Q: What does r2SCAN meta-GGA give for an interstitial Fe atom (Fe_i) in wurtzite GaN (q = +3, spin state 2S = 5)?
A: The on-site spring constant k_min of iron in the most compliant direction is 13.6 eV/Å², the on-site IFC of Fe (intermediate axis) is 19.0 eV/Å² and the maximum principal value of the onsite force-constant tensor Φii of the iron atom is 19.0 eV/Å².